Computed values

When Bi1 O4 Y1 (space group P2/c) is calculated with G0W0 from r2SCAN (with r2SCAN's spin-orbit coupling added), the theoretical least direct gap by G0W0 with spin-orbit coupling is 2.34 eV and the theoretical excess of the least direct gap over the band gap by G0W0 with spin-orbit coupling is 0.06 eV. When åkermanite-type Ba2CoGe2O7 (double counting: following, bands: pbesol, kelvin: 300) is calculated with PBEsol+DMFT at 300 K, the magnetic ions' share of the states at the poorer edge of the gap by DMFT, taken as 0 if there is no gap or a wide band sets it is 1 %. We ran r²SCAN on TaNbO4 (space group C2/m) and found that its energy of formation is -2.82 eV per atom. We ran r²SCAN on magnesium metaborate (space group I-4) and found that its energy of formation is -2.71 eV per atom. We ran r²SCAN on Sb4 Zr5 (space group P6_3/mcm) and found that its bulk modulus is 113 GPa. When Fe7 Ni1 Pt1 Ta3 (space group P3m1) is calculated with r²SCAN, the bulk modulus is 182 GPa. We ran r²SCAN on Ag1 Hf5 Sb3 (space group P6_3/mcm) (ISPIN = 1) and found that its shear modulus is 62.9 GPa and its Young's modulus is 163 GPa. We ran r2SCAN+U on fluorite-type manganous fluoride and found that its net moment is 0.00 μB per atom. When Te4 V3 (space group C2/m) is calculated with r2SCAN+rVV10, the density is 6.59 g/cm³, the energy above competing phases is 0 meV/atom, the cohesive energy is 4.14 eV/atom and the states at Fermi level is 0.18 per eV per atom. When As1 Mn1 Rh1 (space group P-62m) is calculated with PBEsol+DMFT at 600 K with a fixed double counting, the magnetic ions' share of the states at the poorer edge of the gap by DMFT, taken as 0 if there is no gap or a wide band sets it is 0.00 %. We ran r²SCAN on the (010) surface of CeHf7O16 (space group P1) (remark: may be polar) and found that its surface energy is 1.46 J/m². We ran r²SCAN on Cl8 In1 Na5 (space group Cmmm) and found that its shear modulus is 11 GPa and its Young's modulus is 27 GPa. When Co5 Ga6 Mn1 (space group Immm) is calculated with r²SCAN, the largest atomic moment is 3.36 μB, the magnetisation is 0.00 T, the size of the spin polarisation at Fermi level is 0.00 % and the lead of parallel spins over the best other order is -17 meV per magnetic atom. When gamma-lead(II) orthovanadate is calculated with HSE, the theoretical least direct gap is 4.34 eV. We ran r²SCAN on Fe2 Mn13 (space group P-1) and found that its net moment is 0.00 μB per atom. When the (011) surface of NiIn5 (space group Pmma) (no spin) is calculated with r²SCAN, the surface energy is 0.53 J/m².